Simulation summary

[DFT (r2SCAN)] CeRuSi3 [I4mm]: NN Ru–Si separation = 2.34 Å, NN Ce–Si separation = 3.06 Å
[DFT (r2SCAN)] Ti10AuSn6 [P-31m]: NN Ti–Au separation = 2.66 Å, NN Ti–Sn separation = 2.79 Å, nearest-neighbour Ti–Ti distance = 2.80 Å
[DFT (r2SCAN)] Sc3Zr2TaN6 [C2/m]: NN Ta–N separation = 2.21 Å, NN Sc–N separation = 2.24 Å, NN Zr–N separation = 2.26 Å
[r2SCAN+U] Cu2MnV3(PO4)6 [P1]: NN P–O separation = 1.49 Å, NN V–O separation = 1.83 Å, NN Mn–O separation = 1.87 Å, NN Cu–O separation = 2.02 Å
[r2SCAN+rVV10] As16Te3 [R-3m]: nearest-neighbour As–As distance = 2.54 Å, NN As–Te separation = 2.77 Å
[DFT (r2SCAN)] Hf2Co3Sn2 [R3m]: NN Co–Sn separation = 2.62 Å, NN Hf–Co separation = 2.62 Å
[DFT (r2SCAN)] ZrSi64 [P-43m]: nearest-neighbour Si–Si distance = 2.31 Å, NN Zr–Si separation = 2.52 Å
[DFT (r2SCAN)] Mg4Ag15Sn [P4/mmm]: nearest-neighbour Ag–Ag distance = 2.90 Å, NN Mg–Ag separation = 2.90 Å, NN Ag–Sn separation = 2.94 Å
[DFT (r2SCAN)] NaAgPtF6 [P-31c]: NN Pt–F separation = 1.95 Å, NN Na–F separation = 2.30 Å, NN Ag–F separation = 2.42 Å
[DFT (r2SCAN)] Co2Ni3Pt2 [C2/m]: nearest-neighbour Co–Co distance = 2.50 Å, NN Ni–Pt separation = 2.53 Å, nearest-neighbour Ni–Ni distance = 2.56 Å
[r2SCAN+U] K3Ta2MoO9 [C2/m]: NN Mo–O separation = 1.89 Å, NN Ta–O separation = 1.95 Å, NN K–O separation = 2.78 Å
[DFT (r2SCAN)] Na4GaRh3S8 [R-3m]: NN Rh–S separation = 2.40 Å, NN Ga–S separation = 2.46 Å, NN Na–S separation = 2.80 Å
[r2SCAN+rVV10] Y4BiSe2 [Cmcm]: NN Y–Se separation = 2.76 Å, NN Y–Bi separation = 3.10 Å
[DFT (r2SCAN)] HfTaNb2C4 [P2/m]: NN Nb–C separation = 2.24 Å, NN Ta–C separation = 2.24 Å, NN Hf–C separation = 2.27 Å
[DFT (r2SCAN)] MgCuAu4 [C2/m]: NN Cu–Au separation = 2.71 Å, NN Mg–Au separation = 2.77 Å
[DFT (r2SCAN)] Zr5In3 [Cmmm]: NN Zr–In separation = 3.10 Å, nearest-neighbour Zr–Zr distance = 3.10 Å
[DFT (r2SCAN)] Sc4MgHf2 [R-3m]: nearest-neighbour Hf–Hf distance = 3.07 Å, NN Sc–Hf separation = 3.21 Å, nearest-neighbour Mg–Mg distance = 3.24 Å, nearest-neighbour Sc–Sc distance = 3.24 Å
[DFT (r2SCAN)] Sr3MnN4 [P1]: NN Mn–N separation = 1.66 Å, NN Sr–N separation = 2.44 Å
[DFT (r2SCAN)] BaHfCuAs3 [Cmcm]: NN Cu–As separation = 2.40 Å, NN Hf–As separation = 2.70 Å, NN Ba–As separation = 3.19 Å
[r2SCAN+rVV10] Rb5ZnO2Te [P4/mmm]: NN Zn–O separation = 1.77 Å, NN Rb–O separation = 2.85 Å, NN Rb–Te separation = 3.78 Å
[DFT (r2SCAN)] KAl(SO4)2 [C2/m]: NN S–O separation = 1.45 Å, NN Al–O separation = 1.85 Å, NN K–O separation = 2.82 Å
[DFT (r2SCAN)] Ca4RhSn8 [Pmm2]: NN Rh–Sn separation = 2.55 Å, nearest-neighbour Sn–Sn distance = 2.92 Å, NN Ca–Sn separation = 3.21 Å
[DFT (r2SCAN)] NbV2W3 [C2/m]: NN V–W separation = 2.62 Å, nearest-neighbour V–V distance = 2.64 Å, nearest-neighbour W–W distance = 2.71 Å, NN Nb–V separation = 2.72 Å
[DFT (r2SCAN)] TiCuAs2 [P4/nmm]: NN Cu–As separation = 2.50 Å, nearest-neighbour As–As distance = 2.60 Å, NN Ti–As separation = 2.69 Å
[DFT (r2SCAN)] LaCu4Ga [F-43m]: nearest-neighbour Cu–Cu distance = 2.52 Å, NN Cu–Ga separation = 2.99 Å, NN La–Cu separation = 3.00 Å
[DFT (r2SCAN)] La7Co2Ag2 [Imm2]: NN La–Co separation = 2.83 Å, NN La–Ag separation = 3.25 Å
[r2SCAN+rVV10] C18H18Cl2O [P-1]: NN H–O separation = 0.97 Å, NN C–H separation = 1.08 Å, nearest-neighbour C–C distance = 1.39 Å, NN C–O separation = 1.43 Å, NN C–Cl separation = 1.76 Å
[DFT (r2SCAN)] CaPd2Pt3 [P6/mmm]: nearest-neighbour Pt–Pt distance = 2.66 Å, NN Pd–Pt separation = 2.69 Å, NN Ca–Pd separation = 3.07 Å
[r2SCAN+U] TlPbPuBr6 [P-31c]: NN Pu–Br separation = 2.89 Å, NN Pb–Br separation = 3.03 Å, NN Tl–Br separation = 3.34 Å
[DFT (r2SCAN)] YbZn13 [Fm-3c]: nearest-neighbour Zn–Zn distance = 2.50 Å, NN Yb–Zn separation = 3.48 Å
[DFT (r2SCAN)] LaTc4Ge2 [Cmmm]: nearest-neighbour Tc–Tc distance = 2.53 Å, NN Tc–Ge separation = 2.60 Å, NN La–Ge separation = 3.23 Å
[DFT (r2SCAN)] Ba2Pt8As [Amm2]: NN Pt–As separation = 2.39 Å, nearest-neighbour Pt–Pt distance = 2.68 Å, NN Ba–Pt separation = 3.15 Å